r2SCAN + spin-orbit coupling predicts that Na2(BrO3)(ClO3) [P21] has a valence spin splitting of 1 meV and a conduction spin splitting of 74 meV. r²SCAN gives Rh1 Si1 Zr4 [I422] a bulk modulus of 132 GPa.